First-principles data

Crystal & Symmetry & Case & experiment & Method & Remark & Result \\
\hline
BiSbSTe$_{2}$ & R3m, #160 & two-dimensional (2D) nanosheet, layer number N = 1 & - & PBE+D3(BJ) & - & cleavage energy 0.4 J m⁻² \\
ordered Ge$_{0.5}$Si$_{2.5}$N$_{4}$ & Pm, #6 & neutral Si-site vacancy (VSi) (site 2 of 5), 28-atom supercell & - & LAK & - & total spin moment per cell 4 Bohr magnetons; maximum atom-resolved spin moment 0.752 Bohr magnetons \\
ZrNF & F-43m & (110) surface, 9.1 Å film & - & AM05 & - & γ$_{surf}$ 1.0 J m⁻² \\
ordered PbS$_{0.5}$Se$_{0.5}$ (11-20) surface & R-3m, #166 & 4.2-Å-thick slab & - & GGA-PBEsol & - & VBM depth below vacuum 4.8 eV \\
LiPd$_{2}$Sn & Fm-3m, #225 & Zn dopant on a Li site (ZnLi), 1 in every 8 substituted & - & r²SCAN & - & substitution energy E$_{sub}$ 0.4 eV \\
CrFeTe$_{2}$ (10-10) surface & P-3m1, #164 & 13.9-Å-thick slab & - & GGA-PBEsol & - & computed electronic band gap 0.0 eV \\
ordered Mg$_{0.5}$Zn$_{0.5}$O & R-3m, #166 & N dopant on an O site (NO), 1 in every 14 substituted & - & GGA-PBE & - & total spin moment per cell 1 Bohr magnetons; maximum atom-resolved spin moment 0.323 Bohr magnetons \\
AgCdIn (110) surface & Fmmm, #69 & 7.0-Å-thick slab & - & AM05 & - & electron work function 3.9 eV \\
ordered Zn$_{0.75}$Cd$_{0.25}$ & Imm2, #44 & - & - & GGA-PBEsol & - & DOS near E$_{F}$ (about ±0.4 eV) 0.236 states/eV per atom; direction-averaged Drude plasma frequency 8.769 eV; direction-averaged ρλ 9.755 10⁻¹⁶ Ω m² \\
ordered Hf$_{0.5}$Zr$_{0.5}$O$_{2}$ & Pc, #7 & - & - & SCAN & - & computed direct gap E$_{g}$,dir 4.703 eV \\
WMoS4 & C2/m & sheet, 1 layer & - & optB86b-vdW & doubtful: it includes the strain energy of another functional's geometry & ΔH$_{f}$ -1.0 eV/atom \\
Cu3Au-type HfRh$_{3}$ & - & Zr dopant on a Hf site (ZrHf), 1 in every 8 substituted & - & r²SCAN & - & substitution energy E$_{sub}$ 0.2 eV \\
MgGeO$_{2}$ & Pm, #6 & - & - & GGA-PBEsol & - & ΔH$_{f}$ -1.8 eV/atom \\
ordered Mg$_{0.25}$Zn$_{0.25}$Cd$_{0.5}$O & Amm2, #38 & - & - & GGA-PBE & doubtful: it includes the strain energy of another functional's geometry & ΔH$_{f}$ -1.5 eV/atom \\
BaPd$_{2}$As$_{2}$ & P4/mmm, #123 & - & - & TPSS & - & DOS near E$_{F}$ (about ±0.4 eV) 0.554 states/eV per atom \\
LiAlC & F-43m, #216 & - & - & LDA & - & volume 9 Å³/atom \\
Hf$_{2}$TiGeO$_{8}$ & P1, #1 & - & - & HSEsol & doubtful: it includes the strain energy of another functional's geometry & energy of mixing ΔE$_{mix}$ (reference states: HfTiO$_{4}$ and HfGeO$_{4}$, both in space group Pc) 1.684 meV/atom \\
wurtzite GaSb (10-10) surface & - & 3.7-Å-thick slab & GaSb (F-43m): ionisation energy = 4.8 eV (photoemission threshold) & GGA-PBEsol & - & VBM depth below vacuum 5.0 eV \\
Cs4Bi3Cl3 & Cm & - & - & GGA-PBEsol & - & volume 46 Å³/atom \\
ordered Sn$_{0.5}$Si$_{0.5}$O$_{2}$ (110) surface & I4$_{1}$/amd, #141 & 7.0-Å-thick slab & - & GGA-PBE & - & computed direct gap E$_{g}$,dir 1.735 eV \\
vacancy-ordered double perovskite Rb$_{2}$SnBr$_{6}$ (111) surface & - & 19.1-Å-thick slab & - & GGA-PBE & - & E$_{vac}$ − E$_{CBM}$ 4.9 eV \\
Hf$_{2}$TaS$_{5}$Se & Cm, #8 & two-dimensional (2D) nanosheet, layer number N = 1 & - & r²SCAN & - & DOS near E$_{F}$ (about ±0.2 eV) 0.287 states/eV per atom \\
TiAg (110) surface & P4/nmm, #129 & 4.0-Å-thick slab & - & SevenNet-l3i5 (machine-learned potential) & - & γ$_{surf}$ 1.2 J m⁻² \\
ZrGe & Pnma & (100) surface, 10.5 Å film & - & LDA & - & DOS near E$_{F}$ (about ±0.2 eV) 0.571 states/eV per atom \\